Computed values

HSE06 gives a Si-for-Te substitution in zinc telluride a d$_{NN}$(Si–Zn) at q = 0 of 2.36 Å, an off-center distance of the Si dopant, charge state 0 of 0.22 Å, a d$_{NN}$(Si–Zn) at q = -1 of 2.34 Å, an off-center distance of the Si dopant, charge state -1 of 0.09 Å, a d$_{NN}$(Si–Zn) at q = -2 of 2.32 Å and an off-center distance of the Si dopant, charge state -2 of 0.03 Å.